Computed values

Within LDA on r2SCAN+rVV10 geometries, bulk antipolar orthorhombic (Pbca) Hf0.5Zr0.5O2 (remark: not checked against measurements) is found to have an energy relative to the bulk monoclinic (P21/c) phase of 26.8 meV per cation.